First-principles data

When amorphous oxide of indium, tin and zinc, metal atomic ratio 4:1:1 is calculated with TASK (remark: a learned potential made the glass; not checked against measurements; this method's gaps are too narrow, to judge by measurements on In-Ga-Zn oxides; larger cells give narrower gaps), the calculated gap with tail states is 1.82 eV. When amorphous oxide of indium, gallium and zinc, metal atomic ratio 1:3:6 is calculated with r2SCAN (remark: a learned potential made the glass; this method's gaps are too narrow, to judge by measurements; larger cells give narrower gaps), the calculated gap with tail states is 1.45 eV. We ran G₀W₀@r2SCAN on amorphous oxide of indium, gallium and zinc, metal atomic ratio 1:2:1 (remark: a learned potential made the glass; larger cells give narrower gaps) and found that its calculated gap with tail states is 3.27 eV. When amorphous In-Zn oxide (In:Zn = 1:3) is calculated with r2SCAN (remark: a learned potential made the glass; this method's gaps are too narrow, to judge by measurements; larger cells give narrower gaps), the calculated gap with tail states is 0.94 eV. We ran HSE06 on r2SCAN+rVV10 cells on non-crystalline Hf₂Si₂O₅N₂ (remark: a learned potential made the glass) and found that its calculated gap with tail states is 4.38 eV. We ran DD-RSH-CAM (Thomas-Fermi range) on amorphous InGaZnO4 (cooled at 3 K/ps) (remark: a learned potential made the glass; this method's gaps are too wide, to judge by measurements; larger cells give narrower gaps) and found that its calculated gap with tail states is 4.32 eV. We ran DD-PBE0 on r2SCAN+rVV10 cells on amorphous SiO2 of ordinary density, built by bond switching (remark: the glass is a bond-switching model) and found that its calculated gap with tail states is 10.63 eV. When non-crystalline ZrO₂ is calculated with DD-PBE0 on r2SCAN+rVV10 cells (remark: a learned potential made the glass), the calculated gap with tail states is 5.66 eV. We ran DD-RSH-CAM (Thomas-Fermi range) on amorphous In-Ge oxide (In:Ge = 5:1) (remark: a learned potential made the glass; not checked against measurements; this method's gaps are too wide, to judge by measurements on In-Ga-Zn oxides; larger cells give narrower gaps) and found that its calculated gap with tail states is 3.71 eV. We ran DD-PBE0 on amorphous oxide of indium, gallium and zinc, metal atomic ratio 3:1:1 (remark: a learned potential made the glass; larger cells give narrower gaps) and found that its calculated gap with tail states is 3.00 eV. When amorphous SiO2 with one OH group to six Si is calculated with r2SCAN+rVV10 (remark: the glass is a bond-switching model), the calculated gap with tail states is 6.23 eV. We ran DD-RSH-CAM (Thomas-Fermi range) on amorphous In-Ga-Zn oxide (In:Ga:Zn = 2:1:1) (remark: a learned potential made the glass; this method's gaps are too wide, to judge by measurements; larger cells give narrower gaps) and found that its calculated gap with tail states is 3.97 eV. We ran DD-RSH-CAM (Thomas-Fermi range) on amorphous In–Zn mixed oxide, In:Zn = 5:1 in at.% (remark: a learned potential made the glass; this method's gaps are too wide, to judge by measurements; larger cells give narrower gaps) and found that its calculated gap with tail states is 3.27 eV. When amorphous In-Ga-Sn-Zn oxide (In:Ga:Sn:Zn = 2:1:1:2) is calculated with HSE06 (remark: a learned potential made the glass; not checked against measurements; this method's gaps are too narrow, to judge by measurements on In-Ga-Zn oxides; larger cells give narrower gaps), the calculated gap with tail states is 2.27 eV. When hydrogenated amorphous silicon carbonitride (SiCN:H) with 39% H is calculated with HSE06 on r2SCAN+rVV10 cells (remark: the glass is a bond-switching model), the calculated gap with tail states is 4.76 eV. When amorphous In–Ga mixed oxide, In:Ga = 3:1 in at.% is calculated with G₀W₀@r2SCAN (remark: a learned potential made the glass; larger cells give narrower gaps), the calculated gap with tail states is 2.54 eV. We ran HSE06 on amorphous Ga-Zn oxide (Ga:Zn = 1:1) (remark: a learned potential made the glass; this method's gaps are too narrow, to judge by measurements; larger cells give narrower gaps) and found that its calculated gap with tail states is 2.94 eV. We ran DD-PBE0 on r2SCAN+rVV10 cells on hydrogenated amorphous silicon nitride (SiN:H) with 20% H (remark: the glass is a bond-switching model) and found that its calculated gap with tail states is 6.19 eV. When amorphous Ga–Zn mixed oxide, Ga:Zn = 2:1 in at.% is calculated with G₀W₀@r2SCAN (remark: a learned potential made the glass; larger cells give narrower gaps), the calculated gap with tail states is 3.84 eV. When amorphous In-Ga oxide (In:Ga = 1:5) is calculated with DD-RSH-CAM (Thomas-Fermi range) (remark: a learned potential made the glass; this method's gaps are too wide, to judge by measurements; larger cells give narrower gaps), the calculated gap with tail states is 5.06 eV. We ran DD-PBE0 on amorphous oxide of indium, silicon and zinc, metal atomic ratio 3:1:2 (remark: a learned potential made the glass; not checked against measurements; larger cells give narrower gaps) and found that its calculated gap with tail states is 3.53 eV. We ran DD-RSH-CAM (Thomas-Fermi range) on amorphous In-Ga-Zn oxide (In:Ga:Zn = 1:1:2) (remark: a learned potential made the glass; this method's gaps are too wide, to judge by measurements; larger cells give narrower gaps) and found that its calculated gap with tail states is 4.29 eV. We ran DD-RSH-CAM (Thomas-Fermi range) on amorphous In-Ga-Zn oxide (In:Ga:Zn = 1:4:1) (remark: a learned potential made the glass; this method's gaps are too wide, to judge by measurements; larger cells give narrower gaps) and found that its calculated gap with tail states is 4.92 eV. When amorphous In–Zn mixed oxide, In:Zn = 1:1 in at.% is calculated with HSE06 (remark: a learned potential made the glass; this method's gaps are too narrow, to judge by measurements; larger cells give narrower gaps), the calculated gap with tail states is 1.97 eV.